Calculations on the reaction Mo(CO)6 → Mo(CO)5* + CO on (3 OH + 1 H2O) per 4 top Ga atoms on GaN(0001) (1.05 nm² cell) with ωB97M-V//r²SCAN+rVV10 (remark: not checked against measurements; the polar slab has an unscreened field; the slab has a lower form) yield a reaction energy (from the separated reactants to the adsorbed products) of 0.20 eV, a reaction energy (from the separated reactants to the separated products) of 0.39 eV and a desorption energy of the gaseous product of 0.19 eV.
With rev-vdW-DF2//r²SCAN+rVV10, we obtain for the reaction O-[C3H9Si]* + InCp → O-In* + [C3H9Si]C5H5 (InCp = (cyclopentadienyl)indium) at a full inhibitor layer of (dimethylamino)trimethylsilane (bound by SiMe3(NMe2) + H* → SiC3H9* + C2H7N; 2.7 per nm²) on amorphous Al2O3 with 7.2 OH/nm² (1.11 nm² cell) (remark: not checked against measurements; an unconfirmed saddle; one patch of a glass that a learned potential made; the slab has a lower form) a transition-state energy (relative to the separated reactants) of 1.90 eV and an activation barrier (from the adsorbed state) of 2.36 eV.
With r²SCAN+rVV10, we obtain for tricarbonyl(1,3-cyclohexadiene)ruthenium adsorbed on bare W(110) (1.13 nm² cell) a shortest distance from the molecule's Ru to the surface's W of 2.72 Å.
With transition-state theory on HSE06-D3(BJ)//r²SCAN+rVV10, we obtain for the reaction [C4H9S]* + HfCl4 → Cl* + [C4H9S]HfCl3* at a full inhibitor layer of butanethiol (bound by BuSH + OH* → C4H9S* + H2O; 3.8 per nm²) on hydroxylated monoclinic HfO2(-111), with 2.3 terminal OH and 2.3 bridging OH per nm² (1.31 nm² cell, gas at 10 Pa) (remark: not checked against measurements; from a constrained structure, not a true saddle; the top may be a constrained point on the way into the layer; the top of the way in, as none of the reaction's own was located; with estimated vibrations) a Arrhenius activation energy of the reaction from the adsorbed state (250 °C) of 0.87 eV, a log10 of the rate constant of the reaction from the adsorbed state in s⁻¹ (250 °C) of 5.6 and a log10 of the forward rate per site in s⁻¹, ignoring the reverse reaction (250 °C) of 3.2.
With transition-state theory on r²SCAN+rVV10, we obtain for the reaction Ru(tmm)(CO)3 → Ru(tmm)(CO)2* + CO* (Ru(tmm)(CO)3 = tricarbonyl(trimethylenemethane)ruthenium) at a full inhibitor layer of acetone (bound by acetone → C3H5O* + ½ H2; 3.4 per nm²) on clean TiN (100) facet (1.78 nm² cell, gas at 10 Pa) (remark: not checked against measurements; from a constrained structure, not a true saddle; its electronic state is in doubt; other bonds change too; the product can fall back, so it assumes a further step that takes 1 s; with estimated vibrations) a log10 of the net rate per site in s⁻¹, ignoring competing reactions (150 °C) of -19.6, a log10 of the net rate per site in s⁻¹, ignoring competing reactions (250 °C) of -18.4 and a log10 of the net rate per site in s⁻¹, ignoring competing reactions (350 °C) of -17.6.
With HSE06-D3(BJ)//r²SCAN+rVV10, we obtain for the reaction Mo(NtBu)2(NMe2)* + H2 → MoH(NtBu)(NHtBu)(NMe2)* on hydroxylated monoclinic ZrO2(-111), with 4.5 bridging OH per nm², carrying the product of O-H* + Mo(NtBu)2(NMe2)2 → O-Mo(NtBu)2(NMe2)* + HNMe2 (1.33 nm² cell) (remark: not checked against measurements) an activation barrier (from the adsorbed state) of 1.70 eV, a transition-state energy (relative to the separated reactants) of 1.58 eV and a reaction energy (from the separated reactants to the adsorbed products) of 0.11 eV.
With transition-state theory on optB88-vdW//r²SCAN+rVV10, we obtain for the reaction [C8H17O3P]H* + MoO2Cl2 → [C8H17O3P]MoOCl2(OH)* at a full inhibitor layer of octylphosphonic acid (bound by OctPO3H2 → PC8H18O3* + ½ H2; 5.9 per nm²), less one molecule per cell, on Mo(110) (clean surface) (1.54 nm² cell, gas at 10 Pa) (remark: not checked against measurements; an unconfirmed saddle; other bonds change too; the reference layer relaxed to a lower form; with estimated vibrations) a log10 of the rate constant of the reaction from the adsorbed state in s⁻¹ (400 °C) of 3.4.
Calculations on the reaction O-H* + MoOCl4 → O-MoCl4(OH)* on amorphous Si2N2O (1.7 NH2/nm², 3.4 OH/nm², 3.4 NH/nm²) (1.18 nm² cell, gas at 10 Pa) with transition-state theory on HSE06-D3(BJ)//r²SCAN+rVV10 (remark: r2SCAN+rVV10 missed its lab check on sticking probabilities; a lower path may exist; its edge-sharing tetrahedra may be unusually reactive; one patch of a glass that a learned potential made; the slab has a lower form; with estimated vibrations) yield a log10 of the rate constant of the reaction from the adsorbed state in s⁻¹ (250 °C) of 1.4.
Calculations on the reaction O-H* + Y(MeCp)3 → O-Y(MeCp)2* + MeCpH (Y(MeCp)3 = tris(methylcyclopentadienyl)yttrium) at a full inhibitor layer of (dimethylamino)trimethylsilane (bound by SiMe3(NMe2) + H* → SiC3H9* + C2H7N; 2.8 per nm²) on amorphous SiO2 with 4.1 OH/nm² (1.45 nm² cell) with r²SCAN+rVV10 (remark: not checked against measurements; a product has no bond to the surface, and might desorb; a spectator ligand has slipped on or left its metal; one patch of a glass that a learned potential made; other bonds change too; the slab has a lower form) yield a reaction energy (from the separated reactants to the adsorbed products) of 1.86 eV and a reaction energy (from the separated reactants to the separated products) of 2.33 eV.
With r²SCAN+rVV10, we obtain for the reaction MoCl5 → MoCl4* + Cl* on bare Ru(10-10) (0.92 nm² cell) (remark: not checked against measurements; r2SCAN+rVV10's magnetism here may be an artefact) a reaction energy (from the separated reactants to the adsorbed products) of -8.13 eV.
With r²SCAN+rVV10, we obtain for the reaction [CHO2]* + Ru(tmm)(CO)3 → [CHO2]Ru(tmm)(CO)2* + CO (Ru(tmm)(CO)3 = tricarbonyl(trimethylenemethane)ruthenium) at a full inhibitor layer of HCOOH (bound by HCOOH → CHO2* + ½ H2; 6.7 per nm²) on bare Cu(111) (1.48 nm² cell) (remark: not checked against measurements) a reaction energy (from the separated reactants to the adsorbed products) of 0.68 eV and a reaction energy (from the separated reactants to the separated products) of 0.89 eV.
With r²SCAN+rVV10, we obtain for (1,3-cyclohexadiene)(p-cymene)ruthenium adsorbed on wurtzite CoO(0001) with 5.7 bridging OH per nm² (a model of cobalt's native oxide) (1.40 nm² cell) a shortest distance from the molecule's Ru to the surface's H of 2.61 Å and a net Bader charge of the adsorbed molecule of 0.00 e.